Simulation summary

Crystal & Method & Remark & Reaction energy (each species adsorbed separately) [eV] \\
\hline
CH$_{2}$CH(CH)O(ads) → CH$_{2}$CHO(ads) + CH(ads) on Pt(111) & rev-vdW-DF2 & not checked against measurements & -1.22 \\
the reaction ZrBr2* → ZrBr* + Br* on Si-terminated ZrSi2(021) (axes c < a < b) & rev-vdW-DF2 & this method puts whole depositions too far uphill & 0.05 \\